crystal; symmetry; method; result
Pd8Si2S; C2/m; r²SCAN; "nearest-neighbour bond length d(Pd–Si) 2.34 Å; nearest-neighbour bond length d(Pd–S) 2.48 Å"
Cs2MnRhH6; P-3m1; r²SCAN; "average Bader volume of Cs 41.2 Å^3; average Bader volume of Mn 15.3 Å^3; average Bader volume of Rh 18.2 Å^3; average Bader volume of H 11.0 Å^3"